BF₂* dissociation to BF* + F* at the (111) surface of molybdenum / rev-vdW-DF2 / F-B distance in the transition state (breaking bond) 1.90 Å / magnitude of the transition state's imaginary frequency (rigid slab) 317 cm-1 / net Bader charge on the adsorbate in the transition state -1.03 e / zero-point correction to the forward barrier -0.05 eV